First-principles data

In2TeSe [No. 8] by MACE-MPA-0+D3(BJ) (machine-learned potential) => E − E(Cm order, 48% unlike pairs) 8.130 meV per atom